Within r²SCAN+U, SrBiCr₂O₆ (No. 1) is found to have an elastic stiffness constant C11 of 263 GPa, an elastic stiffness constant C12 of 83.7 GPa, an elastic stiffness constant C13 of 77.8 GPa, an elastic stiffness constant C22 of 274 GPa, an elastic stiffness constant C23 of 90.6 GPa and an elastic stiffness constant C33 of 254 GPa.
Within r²SCAN, CaZrGeO₅ (No. 2) is found to have a r2SCAN Eg w/o SOC of 4.53 eV.
Within r²SCAN+U, Ra₂MnPaO₆ (No. 139) is found to have a cell volume per atom of 15.6 A^3/atom.
Sr₂ZnMoO₆ (No. 12) was studied in r²SCAN, where its unsigned quadrupole coupling constant (QCC) of Zn equals 1.37 MHz, its highest Zn NQR frequency equals 0.398 MHz, its electric field gradient (EFG) Vzz at molybdenum nuclei equals 1.03 ×10²¹ V/m², its electric field gradient asymmetry η at the molybdenum nucleus equals 0.38, its unsigned quadrupole coupling constant (QCC) of Mo equals 0.547 MHz and its highest Mo NQR frequency equals 0.160 MHz.
Within r²SCAN, BaCaGaF7 (P2/c) is found to have an elastic stiffness constant C11 of 102 GPa, an elastic stiffness constant C12 of 49.8 GPa, an elastic stiffness constant C13 of 43.1 GPa, an elastic stiffness constant C22 of 95.6 GPa, an elastic stiffness constant C23 of 41.4 GPa and an elastic stiffness constant C33 of 134 GPa.
Within r²SCAN+rVV10, SmErS2Br2 (Pmm2) (remark: 4f levels left out) is found to have a calculated band gap of 3.08 eV.
LaMgGa (No. 62) was studied in r²SCAN, where its real dielectric function ε1(633 nm) equals 1.1 and its optical dielectric constant (imaginary part, 633 nm) equals 30.
CrP (Pnma) was studied in r²SCAN, where its mean local plus induced spin moment per Cr atom equals 2.32 μB.
Within r²SCAN+rVV10, In2Te3 (C2/m) is found to have an average electron effective mass of 0.34 m0. Measurements on In2Te3 (α, cubic, F-43m) find an electron mass of 0.7 m_e.
Rb₃Y₃HfSe₈ (No. 166) was studied in r²SCAN+rVV10, where its E_above_hull equals 7 meV/atom, its cohesion energy equals 4.86 eV/atom, its theoretical density equals 4.74 g/cc and its spin-orbit-corrected formation energy per atom equals -1.935 eV/atom.
Within r²SCAN+U, ScMoF6 (Fm-3m) is found to have a mean local plus induced spin moment per Mo atom of 3 μB.
Within r²SCAN+rVV10, C6H5OF (P21) is found to have an energy separation between the two highest valence bands of 0.05 eV.
SrPd₉Sb₂ (No. 141) was studied in r²SCAN, where its real dielectric function ε1(633 nm) equals -5.7 and its optical dielectric constant (imaginary part, 633 nm) equals 19.
Ca₃Cu₂Ag₄ (No. 12) was studied in r²SCAN, where its reflectance (λ = 450 nm) equals 63 %, its reflectance (λ = 550 nm) equals 72 %, its reflectance (λ = 633 nm) equals 70 % and its reflectance (λ = 650 nm) equals 69 %.
Within r²SCAN+rVV10, lanthanum sulfide (No. 206) is found to have a bulk modulus of 61 GPa.
Within r²SCAN, Zr₃Zn₅ (No. 63) is found to have a g(EF) of 0.61 per eV per atom.
Sc2TiGaC (P4/mmm) was studied in r²SCAN, where its luminous transmittance T_lum for a 10 nm thin film equals 18 %, its width of the hyperbolic frequency range equals 0.00 eV and its average imaginary part of the interband relative permittivity (800–2500 nm) equals 8.0.
Sc₄AuC₂Bi (No. 187) was studied in r²SCAN, where its unscreened plasma energy of the conduction electrons equals 3.86 eV, its smallest eigenvalue of the unscreened plasma frequency tensor equals 1.05 eV, its ħω of the lowest plasmon equals 12.93 eV, its total solar absorptance of an opaque surface equals 49 %, its luminous transmittance T_lum for a 10 nm thin film equals 28 % and its width of the hyperbolic frequency range equals 0.02 eV.
Within r²SCAN + spin-orbit coupling, C₁₃H₁₆O₃ (No. 4) is found to have a r²SCAN energy gap with spin-orbit interaction of 4.70 eV.
Within r²SCAN, Y2GaSn (Amm2) is found to have a reflectance (λ = 450 nm) of 41 %, a reflectance (λ = 550 nm) of 43 %, a reflectance (λ = 633 nm) of 42 % and a reflectance (λ = 650 nm) of 42 %.
Within r²SCAN, SrRh2Zn2 (I4/mmm) is found to have a cell volume per atom of 18.9 A^3/atom.
Within r²SCAN+rVV10, C₁₄H₉Cl₂N (No. 2) is found to have a bandgap pressure coefficient αP of -92.6 meV/GPa, a calculated band gap volume deformation potential of 1.09 eV, a calculated volume deformation potential of the minimum direct band gap of 1.01 eV and a bulk modulus of 11.8 GPa.
Ni₅V(PO₄)₆ (No. 146) was studied in HSE06, where its calculated band gap equals 0.85 eV.
Within r²SCAN, ScTi₅Fe₆ (No. 71) is found to have a g(EF) of 0.21 per eV per atom.